Formula  Case  Method  Remark  Result
unsupported (111) nanosheet comprising 8 cationic layers of orthorhombic Pca21-HfO<sub>2</sub>  polar axis c, with 4 × (O replaced by 2 F) on each face per 45 Å² cell  one-shot HSE06 on r2SCAN+rVV10 orbitals and geometries  not checked against measurements  total energy of the corresponding bulk phase relative to the bulk m-phase (P21/c) 71.9 meV per cation; Δ(E<sub>vac</sub> − E<sub>VBM</sub>) relative to the bare film (bulk VBM, mean of the two faces) 1.58 eV
unsupported (111) nanosheet comprising 5 cationic layers of orthorhombic Pca21-ZrO<sub>2</sub>  polar axis c, with 4 H2O taken up on each face per 46 Å² cell  r2SCAN+rVV10  not checked against measurements  total energy of the corresponding bulk phase relative to the bulk m-phase (P21/c) 34.8 meV per cation
unsupported (101) nanosheet comprising 8 cationic layers of orthorhombic Pca21-Hf<sub>0.5</sub>Zr<sub>0.5</sub>O<sub>2</sub>  polar axis c, Hf and Zr in alternate planes, in-plane lattice relaxed, with areas as cut, bare, faces named by its polarization as cut  r2SCAN on r2SCAN+rVV10 geometries  not checked against measurements  total energy of the corresponding bulk phase relative to the bulk m-phase (P21/c) 54.6 meV per cation